DFT (LDA) gives InGaSe$_{2}$I$_{2}$ (Cm) (+1.5% biaxial strain in the (010) plane, other dimensions held) a lowest zone-center optical phonon frequency (negative if imaginary) of 22.87 cm⁻¹.